First-principles data

When a Si vacancy near the interface of Si3N4 on Si(001) (1.2 Å into the Si from interface 1, at a site bonded to 2 N + 2 Si) is calculated with HSE06 (remark: one site in one model; one charge is only metastable; the defect moves or rebonds away from this site; includes a wider rearrangement of the stack; its rebonding leaves an atom further out short of a bond; this method missed its lab check), the thermodynamic charge-state transition energy (-1/-2) from the top of the silicon valence band is 1.56 eV, the depth of the (-1/-2) transition level below the Si conduction band edge is -0.44 eV, the -1/-2 CTL referenced to the VBM of amorphous Si3N4 is 3.08 eV and the E_CBM(a-Si3N4) − ε(-1/-2) is 1.37 eV.
When near-interface O vacancy in SiO2/Si(111) (4.5 Å into the amorphous SiO2 from interface 1, at a site bonded to 2 Si) is calculated with TASK (remark: one site in one model; one charge is only metastable; the same calculation in HSE06 missed its lab check), the thermodynamic charge-state transition energy (+2/+1) from the top of the silicon valence band is -0.99 eV, the thermodynamic charge-state transition energy (+2/0) from the top of the silicon valence band is -1.57 eV and the thermodynamic charge-state transition energy (+1/0) from the top of the silicon valence band is -2.15 eV.
We ran HSE06 on an O vacancy near the interface in HfO2/SiO2/Si(110) (1.2 Å into the amorphous SiO2 from interface 1, the upper (110) face of Si against SiO2, at a site bonded to 2 Si) (remark: one site in one model; one charge is only metastable; the defect moves or rebonds away from this site; not converged with the cell's size; this method missed its lab check) and found that its thermodynamic charge-state transition energy (+1/0) from the top of the silicon valence band is -1.06 eV, its depth of the (+1/0) transition level below the Si conduction band edge is 2.18 eV, its +1/0 CTL referenced to the VBM of amorphous SiO2 is 2.52 eV, its E_CBM(a-SiO2) − ε(+1/0) is 4.95 eV, its +1/0 CTL referenced to the VBM of amorphous HfO2 is 1.79 eV and its E_CBM(a-HfO2) − ε(+1/0) is 3.76 eV.
When near-interface O vacancy in Al2O3/Si(001) (1.0 Å into the amorphous Al2O3 from interface 2, the lower (001) face of Si against Al2O3, at a site bonded to 2 Al + 1 Si) is calculated with r²SCAN (remark: one site in one model; one charge is only metastable; a nearby site is lower; a lower state of another sort isn't counted; the same calculation in HSE06 missed its lab check), the thermodynamic charge-state transition energy (+1/0) from the top of the silicon valence band is -0.87 eV.
We ran HSE06 on interstitial H near the interface of HfO2 on Si(001) (7.9 Å into the Si from interface 2, the lower (001) face of Si against HfO2, bonded to 2 Si at charge +1, bonded to 1 Si at charge -1) (remark: one site in one model; its depth differs with its charge; this method missed its lab check) and found that its thermodynamic charge-state transition energy (+1/-1) from the top of the silicon valence band is 0.79 eV, its depth of the (+1/-1) transition level below the Si conduction band edge is 0.34 eV, its +1/-1 CTL referenced to the VBM of amorphous HfO2 is 3.57 eV and its E_CBM(a-HfO2) − ε(+1/-1) is 1.99 eV.